DFT results

Hf2Ti3C2N3 in Cm, no. 8, -3% biaxial strain in the (010) plane; PBEsol; longest distance from N to its first shell of neighbours: 2.218 Å; strain normal to the (010) plane: 1.775 %
MgZnSi2N4 in Pc, +1.2% uniaxial strain along [010]; PBEsol; longest distance from N to its first shell of neighbours: 1.776 Å; mean transverse strain: -0.303 %
Al2GaN3 in C222, no. 21; r2SCAN; longest distance from N to its first shell of neighbours: 1.953 Å
YAl2GaN4 in Cmmm, +4.5% biaxial strain in the (010) plane; PBE; longest distance from N to its first shell of neighbours: 2.346 Å; strain normal to the (010) plane: -4.053 %